{"compound": "MoTaNb₂W₄", "space_group": "C2/m, No. 12", "method": "PET-OMat-S (machine-learned potential)", "remark": "without LO-TO splitting", "highest-frequency Γ mode without LO–TO splitting [cm⁻¹]": 277}
{"compound": "Mg₄HgO₅", "space_group": "I4/m, No. 87", "method": "SevenNet-0 (machine-learned potential)", "remark": "without LO-TO splitting", "highest-frequency Γ mode without LO–TO splitting [cm⁻¹]": 571}
{"compound": "MgPd6Al", "space_group": "P4/mmm", "method": "HSE06", "remark": "without LO-TO splitting", "highest-frequency Γ mode without LO–TO splitting [cm⁻¹]": 246}
{"compound": "Sr₂PtNi₃", "space_group": "R3̄m, No. 166", "method": "MACE-MPA-0 (machine-learned potential)", "remark": "without LO-TO splitting", "highest-frequency Γ mode without LO–TO splitting [cm⁻¹]": 172}
{"compound": "VNi₂Al", "space_group": "P4/mmm, No. 123", "system": "(001)-plane biaxial strain: +2%, cell clamped out of plane", "method": "r²SCAN", "remark": "without LO-TO splitting", "highest-frequency Γ mode without LO–TO splitting [cm⁻¹]": 313}
{"compound": "ZrTeBrI", "space_group": "R3m, No. 160", "method": "PET-OMat-S+D3(BJ) (machine-learned potential)", "remark": "without LO-TO splitting", "highest-frequency Γ mode without LO–TO splitting [cm⁻¹]": 252}
{"compound": "NbW4Mo2", "space_group": "Cm", "method": "SevenNet-0 (machine-learned potential)", "remark": "without LO-TO splitting", "highest-frequency Γ mode without LO–TO splitting [cm⁻¹]": 185}
{"compound": "Pt4NiAl2Si3", "space_group": "Amm2", "method": "PBEsol", "remark": "without LO-TO splitting", "highest-frequency Γ mode without LO–TO splitting [cm⁻¹]": 341}
{"compound": "GaBi₄Se₇", "space_group": "P3̄m1, No. 164", "method": "GFN1-xTB (tight binding)", "remark": "without LO-TO splitting", "highest-frequency Γ mode without LO–TO splitting [cm⁻¹]": 226}
{"compound": "Hf6Bi2P", "space_group": "P-62m", "method": "MACE-MPA-0 (machine-learned potential)", "remark": "without LO-TO splitting", "highest-frequency Γ mode without LO–TO splitting [cm⁻¹]": 385}
{"compound": "TiAuAg", "space_group": "I4mm, No. 107", "method": "MACE-MPA-0 (machine-learned potential)", "remark": "without LO-TO splitting", "highest-frequency Γ mode without LO–TO splitting [cm⁻¹]": 213}
{"compound": "GeSb₂S₄", "space_group": "I4̄m2, No. 119", "method": "PET-OMat-S (machine-learned potential)", "remark": "without LO-TO splitting", "highest-frequency Γ mode without LO–TO splitting [cm⁻¹]": 221}
{"compound": "Sc₂BC₂", "space_group": "I4/mmm, No. 139", "method": "LDA", "remark": "without LO-TO splitting", "highest-frequency Γ mode without LO–TO splitting [cm⁻¹]": 1343}
{"compound": "Y2PtZn", "space_group": "P4/mmm", "method": "HISS", "remark": "without LO-TO splitting", "highest-frequency Γ mode without LO–TO splitting [cm⁻¹]": 197}
{"compound": "Pd₄Ge", "space_group": "P1̄, No. 2", "method": "PBEsol", "remark": "without LO-TO splitting", "highest-frequency Γ mode without LO–TO splitting [cm⁻¹]": 244}
{"compound": "HgMg3S2Te2", "space_group": "R3m", "method": "MACE-MPA-0 (machine-learned potential)", "remark": "without LO-TO splitting", "highest-frequency Γ mode without LO–TO splitting [cm⁻¹]": 336}
{"compound": "HfPdHg₂", "space_group": "P4/mmm, No. 123", "method": "PET-OMat-S (machine-learned potential)", "remark": "without LO-TO splitting", "highest-frequency Γ mode without LO–TO splitting [cm⁻¹]": 119}
{"compound": "C₁₀H₁₆N₂O₃Se₄", "space_group": "C2/c, No. 15", "method": "r²SCAN+D3(BJ)", "remark": "without LO-TO splitting", "highest-frequency Γ mode without LO–TO splitting [cm⁻¹]": 3269}
{"compound": "SrAg₄Sb₄", "space_group": "I4/m, No. 87", "method": "PET-OMAD-S (machine-learned potential)", "remark": "without LO-TO splitting", "highest-frequency Γ mode without LO–TO splitting [cm⁻¹]": 193}
{"compound": "Sc5Co", "space_group": "C2/m", "method": "PET-OMat-S (machine-learned potential)", "remark": "without LO-TO splitting", "highest-frequency Γ mode without LO–TO splitting [cm⁻¹]": 235}
{"compound": "Cd₂ZnS₂Se", "space_group": "P3m1, No. 156", "system": "1.5 GPa", "method": "PET-MAD-S 1.6 (machine-learned potential)", "remark": "without LO-TO splitting", "highest-frequency Γ mode without LO–TO splitting [cm⁻¹]": 314}
{"compound": "C8H6BrN3O2", "space_group": "P-1", "system": "at 1 GPa", "method": "rVV10", "remark": "without LO-TO splitting", "highest-frequency Γ mode without LO–TO splitting [cm⁻¹]": 3109}
{"compound": "Ag₂GeSSe₂", "space_group": "Cmc2₁, No. 36", "method": "PET-OMAD-S (machine-learned potential)", "remark": "without LO-TO splitting", "highest-frequency Γ mode without LO–TO splitting [cm⁻¹]": 332}
{"compound": "Cs₂CaClI₃", "space_group": "Immm, No. 71", "method": "PET-OMat-S (machine-learned potential)", "remark": "without LO-TO splitting", "highest-frequency Γ mode without LO–TO splitting [cm⁻¹]": 232}
{"compound": "Nb7Cu", "space_group": "I4/mmm", "method": "PET-OMat-S (machine-learned potential)", "remark": "without LO-TO splitting", "highest-frequency Γ mode without LO–TO splitting [cm⁻¹]": 218}
{"compound": "MgB₂Te₄", "space_group": "I4/m, No. 87", "method": "PBEsol", "remark": "without LO-TO splitting", "highest-frequency Γ mode without LO–TO splitting [cm⁻¹]": 632}
{"compound": "CaB₂O₃F₂", "space_group": "P31m, No. 157", "method": "SevenNet-0 (machine-learned potential)", "remark": "without LO-TO splitting", "highest-frequency Γ mode without LO–TO splitting [cm⁻¹]": 1002}
{"compound": "Cs₂CaSnO₄", "space_group": "P2/m, No. 10", "method": "SevenNet-l3i5 (machine-learned potential)", "remark": "without LO-TO splitting", "highest-frequency Γ mode without LO–TO splitting [cm⁻¹]": 485}
{"compound": "MnFePt₄Ga₂", "space_group": "P4/mmm, No. 123", "method": "r²SCAN", "remark": "without LO-TO splitting", "highest-frequency Γ mode without LO–TO splitting [cm⁻¹]": 252}
{"compound": "Sr2Pt4AgP3", "space_group": "P-4m2", "method": "PET-MAD-S 1.6 (machine-learned potential)", "remark": "without LO-TO splitting", "highest-frequency Γ mode without LO–TO splitting [cm⁻¹]": 344}
{"compound": "Ti₄FeAl₂O", "space_group": "P3̄m1, No. 164", "method": "SevenNet-l3i5 (machine-learned potential)", "remark": "without LO-TO splitting", "highest-frequency Γ mode without LO–TO splitting [cm⁻¹]": 320}
{"compound": "HfZrTi₂Pd₄Cu₄In₄", "space_group": "I4̄2m, No. 121", "method": "PET-OMat-S (machine-learned potential)", "remark": "without LO-TO splitting", "highest-frequency Γ mode without LO–TO splitting [cm⁻¹]": 213}